1. a single Co adatom on Ru(0001) with Mo in a quarter of its top layer: r2SCAN+rVV10 (remark: this method missed its lab check on metal adatoms; the added element's arrangement is assumed) adsorption energy referenced to the isolated gas-phase atom (negative if bound) -4.171 eV
2. a single W adatom on Cu(111) with Co in a quarter of its top layer: r2SCAN+rVV10 (remark: this method missed its lab check on metal adatoms; the adatom is metastable, as it's lower once it enters or rearranges the surface; the added element's arrangement is assumed) adsorption energy referenced to the isolated gas-phase atom (negative if bound) -3.934 eV
3. a single Co adatom on Al(111) with Pd in a quarter of its top layer: RPBE (remark: the same calculation in r2SCAN+rVV10 missed its lab check on metal adatoms; the adatom is metastable, as it's lower once it enters or rearranges the surface; functionals disagree on its spin; the added element's arrangement is assumed) adsorption energy referenced to the isolated gas-phase atom (negative if bound) -3.114 eV
4. B monomer on bare MgO(100): HSE06+D3(BJ)//r2SCAN+rVV10 (remark: not checked against measurements) adsorption energy referenced to the isolated gas-phase atom (negative if bound) -2.695 eV
5. isolated In adatom on O-terminated TiN(111) (a full O monolayer in place of the next N layer): r2SCAN+rVV10 (remark: this method missed its lab check on metal adatoms; an idealized termination) adsorption energy referenced to the isolated gas-phase atom (negative if bound) -2.765 eV
6. single Mn adatom on Pt(111) with both in-plane lattice constants reduced by 1.5%: RPBE (remark: the same calculation in r2SCAN+rVV10 missed its lab check on metal adatoms) adsorption energy referenced to the isolated gas-phase atom (negative if bound) -3.477 eV
7. single S adatom on the Ag(100) surface: RPBE (remark: not checked against measurements) adsorption energy referenced to the isolated gas-phase atom (negative if bound) -3.599 eV
8. single C adatom on the Mo(100) surface: RPBE (remark: not checked against measurements; probably depends on the cell's size) adsorption energy referenced to the isolated gas-phase atom (negative if bound) -8.642 eV